Computed values

[r²SCAN+rVV10] Al2Te2Se in Imm2: calculated E_gap = 2.2 eV
[HSE06+D3] SmPdH₃ in Cmcm (remark: 4f levels left out): calculated E_gap = 0.0 eV